DFT results

According to r²SCAN+D3(BJ), a 2D form of Nb2S7Se3Sn3 (Cm) (1-layer-thick film) has a calculated band gap of 0.17 eV. At the r²SCAN+SOC level, substitutional tantalum on the hafnium site (Ta_Hf) in GeHfTi (P31m) (1 of 9 replaced) (remark: doubtful: it includes the strain energy of another functional's geometry) shows a substitution energy of 0.56 eV. At the optB88-vdW level, the (110) surface of Pt5Zn (P4/mmm) (9.7 Å film) shows a work function of 5.77 eV. According to DFT (r2SCAN), a neutral platinum-site vacancy (V_Pt) in Co2PtRh (P4/mmm) (32-atom supercell, referenced to the pure elements) has a defect formation energy of 2.11 eV. At the DFT (r2SCAN) level, the (110) surface of TiCu2Al (Fm-3m) (6.3 Å film) shows a mean distance to the nearest neighbour of 2.559 Å, a distance between the film's outermost nuclei of 4.220 Å and a shortest distance between two atoms of 2.540 Å. At the vdW-DF3-opt1 level, the (100) surface of Cu8Ge (I4/mmm) (15.3 Å film) shows a density of states within about 0.2 eV of the Fermi level of 0.287 states/eV per atom. At the DFT (r2SCAN) level, substitutional scandium on the lanthanum site (Sc_La) in anti-ThCr2Si2-type BiLa2O2 (1 of 10 replaced) shows a lattice constant a of 4.038 Å, a lattice constant c of 14.16 Å, a mean distance from the doped site to its 4 nearest neighbours of 2.075 Å and a change in volume per atom of -2.424 %. At the DFT (r2SCAN) level, Sc3Pd2AlGa3 (P-6) shows an energy of formation of -0.80 eV per atom. According to DFT-PBEsol, a (100) film of Mn2Pt5Zn (about 8 Å thick ({110} on the underlying cubic axes), with Cr for the outermost Mn) has a net moment of 0.96 μB per atom. According to DFT (LDA), a neutral Ga interstitial in Ag3GaBi3S8 (R-3m) (30-atom cell, from the pure elements) (remark: doubtful: it includes the strain energy of another functional's geometry) has a defect formation energy of -1.11 eV. At the r²SCAN+SOC level, the (100) surface of Li2BaSiTe4 (I-42m) (7.5 Å film) (remark: doubtful: it includes the strain energy of another functional's geometry) shows a surface energy of 0.30 J/m². According to DFT (r2SCAN), a neutral arsenic antisite on the phosphorus site (As_P) in As4Ba3P2Sr3 (P-62m) (supercell of 36 atoms) has a mean outward shift of the defect site's first shell of neighbours of 0.059 Å and a largest shift of a host atom of 0.059 Å. According to hybrid DFT (HSE06), FO4VZr (C2/m) has a calculated widest gap near the Fermi level of 4.174 eV and a calculated gap between filled and empty levels of 4.174 eV. According to rVV10, substitutional iron on the tin site (Fe_Sn) in NbS2Se2Sn (P-3m1) (1 of 4 replaced) has a substitution energy of 0.19 eV. At the SG4 level, the (10-10) surface of Nb2V3Al (P63/mmc) (8.4 Å film) shows a density of states within about 0.2 eV of the Fermi level of 1.220 states/eV per atom. At the DFT-PBEsol level, a (110)-oriented surface of Cs2PtF6 (cesium hexafluoroplatinate(IV)) (Fm-3m) (9.5 Å thin film) shows an electron affinity of 4.06 eV.